compound & space group & theory & result \\
\hline
B$_2$Br$_4$Cl$_6$N$_2$P$_2$ & #64 & r²SCAN+rVV10 & Br NQCC (absolute value) 331 MHz; maximum bromine nuclear quadrupole resonance (NQR) frequency 166 MHz \\
KHC$_2$O$_4$ & #14 & r²SCAN+rVV10 & H NQCC (absolute value) 0.097 MHz; maximum hydrogen nuclear quadrupole resonance (NQR) frequency 0.078 MHz \\
Ca$_2$Ga$_6$Mg & #164 & r2SCAN & Mg NQCC (absolute value) 1.39 MHz; maximum magnesium nuclear quadrupole resonance (NQR) frequency 0.416 MHz; zz component of the Ga electric-field-gradient tensor in its principal axis system -4.39 ×10²¹ V/m²; Ga quadrupolar asymmetry parameter η$_Q$ 0.60; Ga NQCC (absolute value) 18.1 MHz; maximum gallium nuclear quadrupole resonance (NQR) frequency 9.59 MHz \\
Br$_8$K$_3$NiRb$_3$ & #166 & r²SCAN+U+rVV10 & K NQCC (absolute value) 2.26 MHz; maximum potassium nuclear quadrupole resonance (NQR) frequency 1.18 MHz; zz component of the Ni electric-field-gradient tensor in its principal axis system -0.006 ×10²¹ V/m²; Ni quadrupolar asymmetry parameter η$_Q$ 0.00; Ni NQCC (absolute value) 0.022 MHz; maximum nickel nuclear quadrupole resonance (NQR) frequency 0.011 MHz \\
HfIn$_6$Sc & #123 & r2SCAN & Hf NQCC (absolute value) 282 MHz; maximum hafnium nuclear quadrupole resonance (NQR) frequency 60.5 MHz \\
Ag$_3$Cl$_2$CoF$_6$ & #2 & r²SCAN+U & Cl NQCC (absolute value) 33.5 MHz; maximum chlorine nuclear quadrupole resonance (NQR) frequency 17.1 MHz \\
In$_2$MgSc & #63 & r2SCAN & Mg NQCC (absolute value) 2.06 MHz; maximum magnesium nuclear quadrupole resonance (NQR) frequency 0.552 MHz; zz component of the In electric-field-gradient tensor in its principal axis system -6.14 ×10²¹ V/m²; In quadrupolar asymmetry parameter η$_Q$ 0.58; In NQCC (absolute value) 115 MHz; maximum indium nuclear quadrupole resonance (NQR) frequency 18.6 MHz \\
Ru$_2$Zr & #227 & r2SCAN & Ru NQCC (absolute value) 51.8 MHz; maximum ruthenium nuclear quadrupole resonance (NQR) frequency 15.6 MHz \\
Cl$_2$CrI & #12 & r²SCAN+U+rVV10 & I NQCC (absolute value) 798 MHz; maximum iodine nuclear quadrupole resonance (NQR) frequency 238 MHz; zz component of the Cl electric-field-gradient tensor in its principal axis system -12.2 ×10²¹ V/m²; Cl quadrupolar asymmetry parameter η$_Q$ 0.43; Cl NQCC (absolute value) 24.1 MHz; maximum chlorine nuclear quadrupole resonance (NQR) frequency 12.4 MHz \\
Cr$_2$HfO$_8$Rb & #12 & r²SCAN+U & Cr NQCC (absolute value) 9.78 MHz; maximum chromium nuclear quadrupole resonance (NQR) frequency 4.90 MHz; zz component of the Hf electric-field-gradient tensor in its principal axis system -5.01 ×10²¹ V/m²; Hf quadrupolar asymmetry parameter η$_Q$ 0.18; Hf NQCC (absolute value) 408 MHz; maximum hafnium nuclear quadrupole resonance (NQR) frequency 87.2 MHz \\
Al$_2$NbZr & #62 & r2SCAN & Nb NQCC (absolute value) 17.5 MHz; maximum niobium nuclear quadrupole resonance (NQR) frequency 2.90 MHz \\
BaCuP & #198 & r2SCAN & Cu NQCC (absolute value) 61.1 MHz; maximum copper nuclear quadrupole resonance (NQR) frequency 30.6 MHz; zz component of the P electric-field-gradient tensor in its principal axis system -4.18 ×10²¹ V/m²; P quadrupolar asymmetry parameter η$_Q$ 0.00 \\
CaCs$_2$HgSb$_2$ & #72 & r²SCAN+rVV10 & Ca NQCC (absolute value) 1.89 MHz; maximum calcium nuclear quadrupole resonance (NQR) frequency 0.378 MHz; zz component of the Sb electric-field-gradient tensor in its principal axis system -25.7 ×10²¹ V/m²; Sb quadrupolar asymmetry parameter η$_Q$ 0.37; Sb NQCC (absolute value) 338 MHz; maximum antimony nuclear quadrupole resonance (NQR) frequency 98.7 MHz \\
CH$_5$NTeZn & #61 & r²SCAN+rVV10 & Zn NQCC (absolute value) 2.76 MHz; maximum zinc nuclear quadrupole resonance (NQR) frequency 0.788 MHz; zz component of the C electric-field-gradient tensor in its principal axis system 2.76 ×10²¹ V/m²; C quadrupolar asymmetry parameter η$_Q$ 0.08; zz component of the Te electric-field-gradient tensor in its principal axis system -13.1 ×10²¹ V/m²; Te quadrupolar asymmetry parameter η$_Q$ 0.18 \\
BiCa$_2$NbO$_6$ & #36 & r2SCAN & Bi NQCC (absolute value) 258 MHz; maximum bismuth nuclear quadrupole resonance (NQR) frequency 42.5 MHz; zz component of the Nb electric-field-gradient tensor in its principal axis system -10.9 ×10²¹ V/m²; Nb quadrupolar asymmetry parameter η$_Q$ 0.38; Nb NQCC (absolute value) 84.5 MHz; maximum niobium nuclear quadrupole resonance (NQR) frequency 13.9 MHz \\
F$_6$HfKNa & #163 & r2SCAN & Na NQCC (absolute value) 1.10 MHz; maximum sodium nuclear quadrupole resonance (NQR) frequency 0.549 MHz; zz component of the Hf electric-field-gradient tensor in its principal axis system 7.54 ×10²¹ V/m²; Hf quadrupolar asymmetry parameter η$_Q$ 0.00; Hf NQCC (absolute value) 614 MHz; maximum hafnium nuclear quadrupole resonance (NQR) frequency 132 MHz \\
Au$_3$CaPd & #63 & r2SCAN & Pd NQCC (absolute value) 109 MHz; maximum palladium nuclear quadrupole resonance (NQR) frequency 29.0 MHz \\
NiSb$_2$Zr$_2$ & #194 & r2SCAN & Ni NQCC (absolute value) 15.4 MHz; maximum nickel nuclear quadrupole resonance (NQR) frequency 7.68 MHz \\
La2Sc2Mg15 & R-3m & r2SCAN & Sc NQCC (absolute value) 1.44 MHz; maximum scandium nuclear quadrupole resonance (NQR) frequency 0.308 MHz \\
CrInO$_6$Ta & #102 & r²SCAN+U & Cr NQCC (absolute value) 29.0 MHz; maximum chromium nuclear quadrupole resonance (NQR) frequency 15.2 MHz; zz component of the Ta electric-field-gradient tensor in its principal axis system 15.7 ×10²¹ V/m²; Ta quadrupolar asymmetry parameter η$_Q$ 0.46; Ta NQCC (absolute value) 1204 MHz; maximum tantalum nuclear quadrupole resonance (NQR) frequency 252 MHz \\
BaBiCu$_2$Sb & #129 & r²SCAN+rVV10 & Bi NQCC (absolute value) 666 MHz; maximum bismuth nuclear quadrupole resonance (NQR) frequency 111 MHz; zz component of the Sb electric-field-gradient tensor in its principal axis system 1.55 ×10²¹ V/m²; Sb quadrupolar asymmetry parameter η$_Q$ 0.00; Sb NQCC (absolute value) 20.4 MHz; maximum antimony nuclear quadrupole resonance (NQR) frequency 6.11 MHz \\
Cs$_2$F$_6$Hf & #164 & r2SCAN & Hf NQCC (absolute value) 769 MHz; maximum hafnium nuclear quadrupole resonance (NQR) frequency 165 MHz; zz component of the F electric-field-gradient tensor in its principal axis system 2.66 ×10²¹ V/m²; F quadrupolar asymmetry parameter η$_Q$ 0.24 \\
LaCuMgFeO6 & Pc & r²SCAN+U & Cu NQCC (absolute value) 75.9 MHz; maximum copper nuclear quadrupole resonance (NQR) frequency 37.9 MHz; zz component of the Mg electric-field-gradient tensor in its principal axis system -0.65 ×10²¹ V/m²; Mg quadrupolar asymmetry parameter η$_Q$ 0.52; Mg NQCC (absolute value) 3.14 MHz; maximum magnesium nuclear quadrupole resonance (NQR) frequency 0.899 MHz \\
Lu3SCl7 & P3m1 & r²SCAN+rVV10 & S NQCC (absolute value) 0.250 MHz; maximum sulfur nuclear quadrupole resonance (NQR) frequency 0.125 MHz \\